Calculated properties

At the DFT-r2SCAN level, Ni14IrGa in Amm2 shows a magnetic moment per atom of 0.62 μB per atom.